Simulation summary

trigonal Al6Ni3CoRu2 [#156] was studied in OFR2, where its N(E) within ~0.4 eV of E_F equals 0.490 states/eV per atom.